First-principles data

Calculations on the (101̄0) surface plane of Cu₃La₂Si in P6₃/mmc (14.3 Å thick film) with DFT-HSE06 yield a calculated band gap of 0.0 eV.
Calculations on Hg6Cd2Se3STe4 in Pm with HSE03 yield a calculated band gap of 0.0 eV.
With DFT-PBEsol, we obtain for ordered MgS₀.₂Te₀.₆Se₀.₂ in Cm a calculated band gap of 1.8 eV.
With PBEsol+DMFT, we obtain for ordered Hf₀.₅ZrTi₀.₅N in Amm2 a calculated band gap of 0.0 eV.
With DFT-HSE06, we obtain for the (110) surface of TaRhAl2 in P4/mmm (8.3 Å film) a calculated band gap of 0.0 eV.
With DFT-HSE06, we obtain for Sc3Ru3BP2 in P-62m a calculated band gap of 0.0 eV.
With DFT-PBEsol, we obtain for the (101) surface plane of Hf₅Te₄ in I4/m (10.5 Å thick film) a calculated band gap of 0.0 eV.
With DFT-PBEsol, we obtain for CrV₈ in I4/mmm a calculated band gap of 0.0 eV.
With HISS, we obtain for the (010) surface plane of SnPdS in Pca2₁ (18.3 Å thick film) (remark: doubtful: the k-points may have missed a band edge, or a crossing of bands) a calculated band gap of 0.2 eV.
With HSE03, we obtain for the (110) surface plane of BiGaPd₂Ti₂ in I4̄2d (8.6 Å thick film) a calculated band gap of 0.2 eV.
Calculations on a free-standing 2D crystal of PbCN₂ in Pnma (number of layers: 1) with HSE12s yield a calculated band gap of 3.0 eV.
With DFT-HSE06, we obtain for the (100) surface plane of Al₆Ti in C2/m (14.2 Å thick film) a calculated band gap of 0.0 eV.
With DFT-r2SCAN, we obtain for Mo3CP in Cmcm a calculated band gap of 0.0 eV.
With vdW-DF3-opt1, we obtain for WTa₅ in P4/mmm a calculated band gap of 0.0 eV.
Calculations on the (010) surface plane of Ni₃K₂Se₄ in Fddd (10.4 Å thick film) with HISS yield a calculated band gap of 0.0 eV.
With DFT-HSE06, we obtain for the (112̄0) surface plane of Sn₂Cd₂MgSe₅ in R3m (4.1 Å thick film) a calculated band gap of 2.8 eV.